Calculated properties

[r²SCAN] Sc6NiRu2Ir3 (space group C2/m): volume = 16.3 Å³ per atom
[SevenNet-l3i5 (machine-learned potential)] monoclinic K₂SnHfTeSe₃ (space group Pm, No. 6): volume = 30.8 Å³ per atom
[r²SCAN+SOC] tetragonal ZrTiZn (space group P4/nmm, No. 129): volume = 18.1 Å³ per atom
[PET-OMat-S (machine-learned potential)] HfZrCrMo3 (space group R3m): volume = 17.4 Å³ per atom
[HSE06] TiZnGe (space group P-6m2) (remark: doubtful: it relaxed to a cell whose proportions differ from the given one's by over 8%): volume = 15.2 Å³ per atom
[vdW-DF] AgSn2 (space group Fm-3m): volume = 28.6 Å³ per atom
[SevenNet-0 (machine-learned potential)] In3GaSbAs3 (space group Amm2), +3.6% biaxial strain in the (100) plane: volume = 31.0 Å³ per atom
[mBEEF] AuInTe2 (space group I-42m): volume = 36.2 Å³ per atom